First-principles data

DFT-r2SCAN predicts that tetragonal Pt$_2$NbAl (P4/mmm, tetragonal) has a spectral extent of optical hyperbolicity of 0.00 eV and an average imaginary part of the interband relative permittivity (800–2500 nm) of 31.
DFT-r2SCAN predicts that ZrTiCS (P63mc) has an EFG V$_{zz}$ (Zr) of 0.67 ×10²¹ V/m², a (V$_{xx}$ − V$_{yy}$)/V$_{zz}$ at the Zr site of 0.00, a size of the Zr NMR quadrupolar coupling C$_Q$ of 2.84 MHz, a highest Zr NQR frequency of 0.852 MHz, an EFG V$_{zz}$ (Ti) of 0.39 ×10²¹ V/m² and a (V$_{xx}$ − V$_{yy}$)/V$_{zz}$ at the Ti site of 0.00.
DFT-r2SCAN gives monoclinic Nb$_2$Pd$_4$Au$_3$ (C2/m, monoclinic) an ε$_2$^inter(3 eV) of 26 and an ε$_2$^inter(5 eV) of 7.4.
DFT-r2SCAN predicts that tetragonal GdRu$_2$Si$_2$ (I4/mmm, tetragonal) has a bulk modulus B of 155 GPa.
r²SCAN+rVV10 gives C8H18Si2 (P21/c) a Pugh's ratio B/G of 1.97, a longitudinal sound velocity of 3.75 km/s, a speed of sound (transverse waves) of 2.06 km/s, a mean sound velocity v$_m$ of 2.30 km/s, a θ$_{Debye}$ of 319 K and a glass limit of κ$_{lat}$ of 0.95 W m-1 K-1.
DFT-r2SCAN predicts that tetragonal Mn$_3$Al$_5$ (I4/mmm, tetragonal) has a magnetic moment per atom of 0.35 μB/atom.
r²SCAN+rVV10 gives triclinic C$_{10}$H$_{10}$F$_2$S$_2$ (P$\bar{1}$, triclinic) a computed smallest direct band-gap energy E$_g$,dir of 3.34 eV.
r²SCAN+rVV10 gives monoclinic K$_2$NaZn$_2$H$_5$C$_4$O$_{14}$ (P2$_1$/c, monoclinic) a NN H–O separation of 0.99 Å, a NN C–O separation of 1.27 Å, a NN Zn–O separation of 2.00 Å, a NN Na–O separation of 2.28 Å and a NN K–O separation of 2.67 Å.
r²SCAN+U predicts that Ni5(SeO3)4Br2 (P-1) has an occupation n_2p per O atom of 5.0 and a band center ε_2p − E$_{VBM}$ of occupied O states of -3.27 eV.
DFT-r2SCAN gives tetragonal Cr$_3$GaN (P$\bar{4}$m2, tetragonal) an occupation n_2p per N atom of 4.3 and an occupied N 2p band center relative to the Fermi level of -5.87 eV.
DFT-r2SCAN gives tetragonal La$_2$Ni$_3$PdSi$_4$ (P$\bar{4}$m2, tetragonal) a density of electronic states at ε$_F$ of 0.59 per eV per atom.
r²SCAN+U gives Ca3Fe2Re2O12 (P1) a magnetic moment per atom of 0.00 μB/atom.